Compound  Symmetry  System  Method  Remark  Result
FeIrTa2O8  Cmm2  -  r2SCAN+U  -  cell volume per atom 11 Å3/atom
Bi3SbSe6  P2_1/m  -  r2SCAN+rVV10  -  cell volume per atom 29 Å3/atom
KRh3O6  Cmcm  (001)-oriented surface, slab: large  RPBE  relaxed again to a volume 8% larger than its try's  DFT (RPBE) adsorption energy for O* 3.26 eV; E_ads of OOH (RPBE) 3.88 eV; difference in adsorption energy (O minus OOH) calculated with the RPBE functional -0.62 eV
Sc2Hf3N6  C2/m  He_i  DFT-r2SCAN  -  He binding energy (one added atom) -0.66 eV; volume change on inserting one He atom 1.7 Å3; net cell magnetic moment change ΔM for one added He atom 0.00 μ_B
Ag2InGaTe2Se2  C2  -  r2SCAN+rVV10  -  density ρ 5.86 g/cm³; energy relative to competing phases 24 meV per atom; cohesive energy 3.20 eV atom⁻¹
Sm5Ag2Sb  I4/mcm  (310) surface  r2SCAN+rVV10  -  workfunction 3.2 eV
FeGaAlSe4  I-4  V_Ga^0  DFT-r2SCAN  -  change in net spin moment caused by a single vacancy 1 μ_B
GdSc22CrTe12Se24  Pm  -  r2SCAN+rVV10  -  density ρ 4.81 g/cm³; energy relative to competing phases 49 meV per atom; cohesive energy 4.98 eV atom⁻¹
YNi3B2  P6/mmm  (11-21)-oriented surface, spin-unpolarized  DFT-r2SCAN  -  workfunction 3.8 eV
Pt2AgHg2  I4/mmm  -  DFT-PBEsol  -  cell volume per atom 17 Å3/atom
double perovskite tricalcium tungstate  -  (10-1)-oriented surface  DFT-r2SCAN  -  surface energy σ 1.1 J m-2
1T''-vanadium ditelluride  -  -  r2SCAN+rVV10  -  density ρ 6.53 g/cm³; energy relative to competing phases 93 meV per atom; cohesive energy 3.77 eV atom⁻¹; electronic DOS g(EF) 0.53 per eV per atom